Calculated properties

With r2SCAN+D4, we obtain for the neutral point defect Ag_S in AlGaAg2S4 (I-4) (32-atom cell, from the pure elements) (remark: doubtful: it includes the strain energy of another functional's geometry) an E_form of 4.1 eV.
Calculations on the point defect N_O in geikielite (TiMgO3) (R-3) (16.7% N) with PBEsol yield a cell length a of 5.067 Å, a unit cell dimension c of 14.01 Å, an avg. dopant–NN distance (4 neighbors) of 2.099 Å and a relative change in mean atomic volume of 2.407 %.